Simulation summary

Calculations on the band of the symmetric Si-C stretch of CH3 bonded to Si (one mode per cell) at the reacting site after the step SiMe3Cl → SiMe3* + Cl* on clean TiN(100) (cell area 1.2 nm²) with r2SCAN+rVV10 (remark: not checked against measurements; the product may have lower forms) yield an IR band intensity per simulation cell (electric field along the surface normal) of 0.0 km/mol.
With HSE06-D3(BJ)//r2SCAN+rVV10, we obtain for the etch step (*Si)2(*SiH)Si• + PF5(g) → (*Si)2(*SiH)SiF + PF4(g) (the dangling bond taking F from PF5) on (100) silicon with a 2×1 dimer reconstruction and every dimer atom singly H-terminated (1.18 nm² surface cell) (remark: its k-points omit Γ, so the gap may be too wide) a calculated initial thin-slab band gap including surface states of 1.47 eV, a highest occupied level of the slab relative to the vacuum level before reaction of -5.29 eV and an energy of the lowest unoccupied state of the initial slab, referenced to vacuum of -3.82 eV.
Calculations on the transition state of the gas-phase reaction Ru(C2H5)Cp(CO)2 + C6H5OH → Ru(OC6H5)Cp(CO)2 + C2H6 (singlet path, step 2 of 2; second reactant: a molecular model of a phenolic hydroxyl; surface modeled: an oxidised carbon mask, or a resist) with ωB97X-D3(BJ) yield a H–C separation for the bond created by the reaction of 1.10 Å and a MBO(H–C) for the bond formed during the reaction of 0.97.
With ωB97M-V/SMD//B3LYP-D4, we obtain for the aqueous species Ti(OH)3–NH2 (reactant, before attack at the bond written as a dash) a Ti-N Wiberg bond order (bond to the leaving group) of 0.42, an intrinsic atomic orbital partial charge on the central titanium atom of 1.43 e, an IAO-derived partial atomic charge on the N being displaced of -0.80 e, a HOMO energy of -11.092 eV and an orbital energy of the possibly diffuse LUMO of 0.663 eV.
Calculations on antimony-doped CdTe (F-43m) with a dopant concentration of 4.5×10²⁰ atoms/cm³ (3.12% of the tellurium replaced) (neutral dopant repeated periodically, cell clamped at the dopant-free r2SCAN+rVV10 lattice, SO coupling ignored) with r2SCAN (remark: the same calculation in HSE06 missed its lab check) yield a rigid-band blue shift of the absorption edge of the undoped host at the same hole density of 0.247 eV, an optical mass m_opt of the pristine host in the rigid-band approximation (RBA) at equivalent hole doping of 0.614 m₀ and an unscreened plasma frequency ħω_p (rigid-band model of the undoped host, same hole density) of 1.01 eV.
With RPBE//rev-vdW-DF2, we obtain for splitting of CH2C(O)CHCCCH* into co-products CH2C(O)CHCC* and CH* on the (100) face of rhodium (remark: not checked against measurements) a ΔE_rxn (species adsorbed separately) of -0.62 eV.
With rev-vdW-DF2, we obtain for dissociation of adsorbed CH3CH2CH3 into CH3CHCH3* and H* on Al-terminated Ni2Al3(10-11) (remark: not checked against measurements) a ΔE_rxn (species adsorbed separately) of -0.41 eV.
Calculations on 12.5 cat% Ce-doped t-ZrO2 (P42/nmc) with dopants filling, one after another, neighboring cation layers normal to the polar-phase a axis (relaxed lattice, Zr28Ce4O64 simulation cell) with HSE06 (remark: the same calculation in r2SCAN+rVV10 missed its lab check) yield an εr^S (static, mean) of 56.3, a minimum principal static dielectric constant (clamped, constant strain) of 19.9, a middle eigenvalue of the static dielectric tensor at fixed strain of 74.2 and an ε_max^S (static, largest principal value) of 74.7.
With r2SCAN, we obtain for a pair made of H in an interstitial position and substitutional Zn on the Ga site in zinc-blende gallium antimonide (most stable geometry for each charge state) (remark: not checked against measurements) a defect relaxation volume for q = 0 of 10.7 Å³, a formation energy sensitivity to equibiaxial tensile strain in the (001) plane for the defect with charge 0, ∂E_form/∂ε of -41 meV/%, a rate of change of the formation energy with uniaxial-stress tensile strain along [110], q = 0, lowest value over orientations of -24 meV/% and a strain sensitivity of the defect formation energy under [110] uniaxial tensile stress, signed maximum over orientations (q = 0) of -16 meV/%.
Calculations on the aqueous cleavage of the Si-N bond of Si(OSiH3)2(NH2)-NHSiH3 (a cluster model of silicon oxynitride) by HF with HCl (3 further explicit waters, etchant at 1 mol/L, its parts already together, associative path) with ωB97M-V/C-PCM//B3LYP-D4 (remark: this method missed its lab check; probably overstates the barrier, as another protonated group would leave first; another path, with a much lower barrier, may be taken instead; ωB97M-V's Si-N barriers are far below those from measured etch rates) yield a Gibbs free energy barrier at 25 °C (largest rise from the reactants or any preceding minimum) of 29.7 kJ/mol and a log10(k_Eyring/s⁻¹) per bond at 25 °C with 1 mol/L pre-associated etchant of 7.6.
Calculations on an I atom (bonded to Hf of the surface; accepting 2 H bonds from O) of reacted SiI4 (split into I3Si (on Hf and O) and I (on Hf)) on hydroxylated (-111) face of monoclinic-phase HfO2 bearing 2.3 terminal and 2.3 bridging OH groups per square nanometer (areal coverage of 0.76 per square nanometer) with r2SCAN on r2SCAN+rVV10 geometries (remark: other products may be lower) yield a Bader charge on I in the ground state of -0.66 e, a Bader charge on core-ionised I, counting the hole's positive charge of 0.07 e and a change in adsorbate Bader electron population from the ground state to the core-hole state (overestimates electron transfer) of 0.23.
With LC-ωPBE, we obtain for a threefold-coordinated Ga with a dangling bond, bonded to two As and one O, near the interface of Al2O3 on the cation-terminated In0.5Ga0.5As(001) surface (0.5 Å into the In0.5Ga0.5As from interface 1, the upper cation-terminated (001) face of In0.5Ga0.5As against Al2O3, total charge 0, reaction: among the atoms of Ga• + NH3, a step that breaks N-H and forms Ga-H and Al-O) (remark: one path at one site in one model; an end point may not be fully relaxed; not checked against measurements) a ΔEIS vs. DB⁰ + NH3(g) of -0.38 eV.